Calculated properties

When TlPbCuSiO4 (P21) is calculated with r²SCAN+U, the ρ is 7.13 g/cm3 and the decomposition energy ΔE_d (compound minus competing phases) is 40 meV per atom.